formula; case; theory; remark; result
reaction Rh(acac)(cod)* → Rh(acac)* + cod* on Rh(211) precovered with 5.6 CH3 per nm²; 1.78 nm² cell, acac: acetylacetonate, cod: 1,5-cyclooctadiene; harmonic transition-state theory on RPBE//rev-vdW-DF2; "the layer rearranges into a higher form than its reference, and a lower one may exist; a lower path may have been missed; DFT didn't follow the whole path; may be too fast, as any rise to the separated fragments isn't counted"; base-10 logarithm of the reaction probability per incident gas molecule at 300 °C, if not blocked by the layer -65.0
reaction Al(CH3)2Cl* → Al(CH3)Cl* + CH3* on Al-terminated θ-CuAl2(001) precovered with 2.2 Me-amd per nm²; 1.83 nm² cell, Me-amd: N,N'-dimethylacetamidinate; harmonic transition-state theory on optB88-vdW//rev-vdW-DF2; "the same calculation in rev-vdW-DF2 missed its lab check on clean surfaces' barriers; the layer has a lower arrangement that the search missed; the barrier may be too high, as the path starts above the reactants' lowest state; counts from the reactant's rearranged layer; the top may be too high, as its layer is in a higher form than the reactant's; may be too fast, as any rise to the separated fragments isn't counted"; base-10 logarithm of the reaction probability per incident gas molecule at 300 °C, if not blocked by the layer -1.3
the reaction Ru(C2H5)Cp(CO)2* → RuCp(CO)2* + C2H5* on Ru(10-15) precovered with 8.9 O per nm²; 1.69 nm² cell; harmonic transition-state theory on rev-vdW-DF2; "this method missed its lab check on clean surfaces' barriers; the layer has a lower arrangement that the search missed; the program warned about an electronic state; the layer rearranges into a higher form than its reference, and a lower one may exist; the search may have missed a lower arrangement of the layer; may be too fast, as any rise to the separated fragments isn't counted"; base-10 logarithm of the reaction probability per incident gas molecule at 300 °C, if not blocked by the layer 0.0
SiH2Cl2* ⟶ SiHCl2* + H* on a 19.1 nm⁻² Ir-precovered, Si-terminated IrSi(011) surface (b < a < c); periodic surface cell of 1.57 square nanometres; harmonic transition-state theory on r2SCAN+rVV10//rev-vdW-DF2; "the same calculation in rev-vdW-DF2 missed its lab check on clean surfaces' barriers; the saddle is mainly another motion than the bond's breaking"; log10 γ at 300 °C, γ = reaction probability per gas-surface collision 0.0
surface reaction Ir(CH2CHCH2)(CO)3_ads → Ir(CO)3_ads + CH2CHCH2_ads on Ir(211) with an O precoverage of 7.7 × 10¹⁴ atoms/cm²; periodic surface cell of 1.82 square nanometres; harmonic transition-state theory on optB88-vdW//rev-vdW-DF2; "the same calculation in rev-vdW-DF2 missed its lab check on clean surfaces' barriers; the barrier may be too high, as the path starts above the reactants' lowest state; a lower path may have been missed; may be too fast, as any rise to the separated fragments isn't counted"; base-10 logarithm of the reaction probability per incident gas molecule at 300 °C, if not blocked by the layer 0.0
the reaction N2H4* → 2 NH2* on Mo(110) precovered with 2.9 (CH3)3CN per nm²; 1.75 nm² cell; harmonic transition-state theory on rev-vdW-DF2; "this method missed its lab check on clean surfaces' barriers; any barrier to entering the layer is left out"; base-10 logarithm of the reaction probability per incident gas molecule at 300 °C, if not blocked by the layer 0.0
cleavage of SiH3Cl* into SiH3* + Cl* on a TaSi2(10-12) slab terminated by Si and pre-covered by 3.9 N(CH3)2 per nm²; periodic surface cell of 1.53 square nanometres; harmonic transition-state theory on r2SCAN+rVV10//rev-vdW-DF2; "the same calculation in rev-vdW-DF2 missed its lab check on clean surfaces' barriers; the layer rearranges into a higher form than its reference, and a lower one may exist"; base-10 logarithm of the reaction probability per incident gas molecule at 300 °C, if not blocked by the layer -10.2
cleavage of SiH2Cl2* into SiH2Cl* + Cl* on a NbSi2(10-12) slab terminated by Si and pre-covered by 7.8 CH3 per nm²; periodic surface cell of 1.53 square nanometres; harmonic transition-state theory on optB88-vdW//rev-vdW-DF2; "the same calculation in rev-vdW-DF2 missed its lab check on clean surfaces' barriers; the surface itself rearranges; the layer rearranges into a higher form than its reference, and a lower one may exist; may include a further rebuilding of the surface; any barrier to entering the layer is left out"; base-10 logarithm of the reaction probability per incident gas molecule at 300 °C, if not blocked by the layer -11.3